Computed values

ordered Ge0.5Si0.5O2 (space group Cmmm); GGA-PBEsol; energy relative to the P-421m ordering: 3.862 meV atom⁻¹